Calculated properties

## Nb3AlC2 in P6_3/mmc
PBEsol results
formation energy: -0.64 eV per atom

## Sc4AlInN6 in C2/m
SevenNet-l3i5 (machine-learned potential) results
formation energy: -1.40 eV per atom